Computed values

When HgPb2Br4(001) surface (C2/m) (21.7 Å thick film) is calculated with r2SCAN+rVV10, the surface energy per unit area is 0.3 J m-2. We ran DFT (PBEsol) on neutral Ru_Ga in Sc3RuCo2Ga3 (P31m) (calculated in a cell of 27 atoms) and found that its D(E) averaged from about 0.4 eV below to about 0.4 eV above EF is 0.822 states/eV per atom, its near-EF spin polarization is -2.34 %, its cell spin magnetic moment is 1.027 Bohr magnetons and its largest local magnetic moment (spin contribution) is 0.257 Bohr magnetons. We ran DFT-LDA on P substituting for Ge in Sn4GeSi3 (Amm2) (1 in 4) (remark: doubtful: it includes the strain energy of another functional's geometry) and found that its substitutional energy is 0.2 eV. We ran DFT (PBEsol) on ScNi2B2C (scandium nickel borocarbide) (I4/mmm) and found that its D(E) averaged from about 0.2 eV below to about 0.2 eV above EF is 0.523 states/eV per atom. We ran SG4 on Ta3Mo3C4 (P4mm) and found that its D(E) averaged from about 0.2 eV below to about 0.2 eV above EF is 0.511 states/eV per atom. We ran HSE06 hybrid DFT on Au_Cd (site 4 of 4) in Cd4Hg2S3Se3 (Pmm2) (substituted fraction x = 1/8) and found that its calculated widest DOS gap near the Fermi level EF is 0.672 eV and its calculated energy gap between occupied and unoccupied states is 0.000 eV. We ran SOGGA on La4Pd4ZnSn3 (Pm) (remark: doubtful: it includes the strain energy of another functional's geometry) and found that its ΔH_mix relative to LaPdZn (Pnma) and LaPdSn (Pnma) is 11.78 meV per atom. When an isolated sheet of MoReS3Te (Pmn21) (1 ML) is calculated with rVV10 (remark: doubtful: the differences between the cells may be largely numerical noise or rounding), the D(E) averaged from about 0.2 eV below to about 0.2 eV above EF is 0.659 states/eV per atom. When neutral Pb_Sn (next to 1 Se and 5 Te) in Pb2SnSeTe2 (P1) (calculated in a cell of 24 atoms) is calculated with DFT (PBEsol), the average outward displacement of the defect's nearest neighbors is 0.049 Å and the maximum displacement of a host atom from its unrelaxed position is 0.103 Å. When Ir3RhCo4Al8 (P4/mmm) is calculated with DFT (PBEsol), the formation energy is -0.8 eV/atom. When C_O (next to 2 Zr) in K2NiF4-type Ba2ZrO4 (substituted fraction x = 1/20) is calculated with HSE06 hybrid DFT, the substitutional energy is 9.0 eV. When MgPb2SSe2 (Imm2) is calculated with HSE06 hybrid DFT, the calculated widest DOS gap near the Fermi level EF is 1.004 eV and the calculated energy gap between occupied and unoccupied states is 1.004 eV. We ran N12 on Fe_Co (site 2 of 3) in Co5Al4Ge (P4/mmm) (substituted fraction x = 1/20) and found that its D(E) averaged from about 0.4 eV below to about 0.4 eV above EF is 0.514 states/eV per atom, its near-EF spin polarization is 8.63 %, its cell spin magnetic moment is 4.359 Bohr magnetons and its largest local magnetic moment (spin contribution) is 0.512 Bohr magnetons. When BeCd2O3 (Cmc21) is calculated with HSE12, the electron effective mass m* is 0.30 m_e. When Sn_Ga in Sr2CuGaO3S (P4/nmm) (with 25% tin) is calculated with r2SCAN+rVV10 (remark: doubtful), the cell spin magnetic moment is 0.250 Bohr magnetons and the largest local magnetic moment (spin contribution) is 0.034 Bohr magnetons. When Nb2Ru3Al(110) surface (P4/mmm) (4.4 Å thick film) is calculated with HSE06 hybrid DFT, the D(E) averaged from about 0.2 eV below to about 0.2 eV above EF is 0.609 states/eV per atom.